Calculated properties

HSE06 hybrid DFT gives InAu₂Bi (Pm) (at p = 2 GPa) (remark: doubtful: it relaxed to a cell whose proportions differ from the given one's by over 8%) a density of states within about 0.2 eV of the Fermi energy of 0.344 states/eV per atom and an average Fermi velocity of 9.763 10⁵ m/s.
DFT-LDA predicts that Al₃Ni₂ (Immm) (under biaxial strain of +2% in the (100) plane) has a density of states within about 0.2 eV of the Fermi energy of 0.434 states/eV per atom.
r2SCAN meta-GGA gives La₄N₃ (Pm3̄m) a density of states within about 0.2 eV of the Fermi energy of 0.321 states/eV per atom.
HSE06 hybrid DFT predicts that Nb3IrNi2 (P4/mmm) has a density of states within about 0.2 eV of the Fermi energy of 0.654 states/eV per atom.
DFT (PBEsol) predicts that BaCuO2 (Cmcm) has a density of states within about 0.2 eV of the Fermi energy of 0.169 states/eV per atom, a DOS spin polarization near EF of -42.35 % and a maximum local spin moment of 0.492 Bohr magnetons.
DFT (PBEsol) predicts that LaFe₂C₂ (I4/mmm) (biaxially strained by +4.5% in the (001) plane, cell otherwise fixed) has a density of states within about 0.2 eV of the Fermi energy of 0.601 states/eV per atom, a ΔE vs. the undeformed cell of 56.68 meV atom⁻¹ and an average of the two in-plane principal stresses (tension taken as positive) of 16.06 GPa.
rev-vdW-DF2 gives W₃VCN (Imm2) (under biaxial strain of +1.5% in the (010) plane) a density of states within about 0.2 eV of the Fermi energy of 0.419 states/eV per atom.
HSE12 predicts that LaPdTe (P-6m2) has a density of states within about 0.2 eV of the Fermi energy of 0.598 states/eV per atom, an average Fermi velocity of 4.336 10⁵ m/s, a GH of 40.70 GPa, an E_VRH of 105.2 GPa, a c11 of 161.4 GPa and a c12 of 89.37 GPa.
DFT (PBEsol) gives LaEuPo2 (P4/mmm) (+1.5% shear strain between [001] and [100]) a density of states within about 0.2 eV of the Fermi energy of 0.508 states/eV per atom, an average Fermi velocity of 5.363 10⁵ m/s, a DOS spin polarization near EF of 15.69 %, a maximum local spin moment of 6.885 Bohr magnetons, a ΔE vs. the undeformed cell of 0.286 meV atom⁻¹ and a shear stress τ of 0.173 GPa.
PBEsol+D3(BJ)+SOC gives Si₄GeC₃ (P4̄3m) (under biaxial strain of -1.6% in the (001) plane) a density of states within about 0.2 eV of the Fermi energy of 0.129 states/eV per atom.
AM05 gives VPt₅ (Cmmm) (lattice parameters set to TiPt₅ values) a density of states within about 0.2 eV of the Fermi energy of 1.175 states/eV per atom, a DOS spin polarization near EF of 22.61 % and a maximum local spin moment of 0.696 Bohr magnetons.
DFT-LDA predicts that TaB₄ (P6₃/mmc) has a density of states within about 0.2 eV of the Fermi energy of 0.260 states/eV per atom.
r2SCAN+rVV10 predicts that PdNi₂Zn (P4/mmm) has a density of states within about 0.2 eV of the Fermi energy of 0.663 states/eV per atom, a DOS spin polarization near EF of -62.35 % and a maximum local spin moment of 0.671 Bohr magnetons.
PBEsol+SOC gives TiNb (Cmmm) a density of states within about 0.2 eV of the Fermi energy of 1.897 states/eV per atom.
r2SCAN meta-GGA predicts that Nb₃Pd (Cmmm) (remark: doubtful) has a density of states within about 0.2 eV of the Fermi energy of 0.826 states/eV per atom.
DFT (PBEsol) predicts that HfCuZn₂ (F4̄3m) has a density of states within about 0.2 eV of the Fermi energy of 0.328 states/eV per atom, an average Fermi velocity of 7.147 10⁵ m/s, a GH of 41.49 GPa, an E_VRH of 112.6 GPa, a c11 of 160.4 GPa and a c12 of 116.7 GPa.